DFT results

According to RPBE at r2SCAN's lattice, Sc on Si's site next to interstitial C in 4H-SiC in P63mc (4H polytype, charge -2, Cs symmetry, local vibrational mode: the 2nd highest of 3, mainly a stretch of Si-C) has a ν_harm of 1019 cm^-1. At the PBEsol + non-self-consistent spin-orbit coupling on rescaled r2SCAN geometries level, a free-standing 1.43 nm thick (0001) film of MoP in P-6m2 (9 atomic layers, both faces Mo-terminated, 300 K, current along [1-100]) (remark: not checked against measurements) shows a ballistic conductance per unit width at E − EF = -0.2 eV of 13.9 G₀/nm, a ballistic conductance per unit width at E − EF = -0.1 eV of 12.6 G₀/nm, a ballistic conductance per unit width at E − EF = +0.1 eV of 10.7 G₀/nm and a ballistic conductance per unit width at E − EF = +0.2 eV of 11.0 G₀/nm.